formula & theory & remark & result \\
\hline
lone manganese adatom on monolayer MoSe$_2$ & r2SCAN+rVV10 & - & shortest adatom–Se bond length at the global-minimum site 2.62 Å; adsorption height at the most stable site, measured from the clean surface's topmost atom 1.76 Å; Bader charge at the lowest-energy site 0.67 e; adatom local spin magnetic moment, magnitude, by Hirshfeld analysis at the energetically most favorable site 5.25 μ_B \\
adsorbed Mn monomer on ML 1T-HfSe$_2$ & r2SCAN+rVV10 & may depend on the cell and k-mesh & nearest-neighbour distance to Se at the saddle point for the most facile hop 2.35 Å; saddle-point height over the outermost atom of the clean surface, lowest-energy hopping path 1.05 Å; Bader charge in the transition state (TS) of the easiest hop 0.85 e; adatom local spin magnetic moment, magnitude, by Hirshfeld analysis at the saddle of the minimum-barrier hop 4.17 μ_B \\
a single Ag adatom on monolayer WSe2 under 3% of biaxial tension & r2SCAN+rVV10 & - & shortest adatom–Se bond length at the global-minimum site 2.87 Å; adsorption height at the most stable site, measured from the clean surface's topmost atom 2.11 Å; Bader charge at the lowest-energy site 0.14 e; adatom local spin magnetic moment, magnitude, by Hirshfeld analysis at the energetically most favorable site 0.52 μ_B \\
adsorbed Pd monomer on ML 1T-PtSe$_2$ & r2SCAN+rVV10 & - & nearest-neighbour distance to Se at the saddle point for the most facile hop 2.43 Å; saddle-point height over the outermost atom of the clean surface, lowest-energy hopping path 1.59 Å; Bader charge in the transition state (TS) of the easiest hop 0.10 e; adatom local spin magnetic moment, magnitude, by Hirshfeld analysis at the saddle of the minimum-barrier hop 0.00 μ_B \\